Computed values

At the r2SCAN+U level, double perovskite Ba2MnMoO6 (space group Fm-3m) shows a gain of a spin spiral over the lowest collinear order of 0.0 meV per magnetic atom, a twist of the spin spiral of 0 ° per nm, an angle from collinear of the spiral's nearest spins that turn of 0.00 ° and a share of a twist's cost that competing couplings take away of 5 %.
According to r2SCAN+U+rVV10, beta-chromium phosphate (space group Cmcm, No. 63) has a gain of a spin spiral over the lowest collinear order of 0.3 meV per magnetic atom.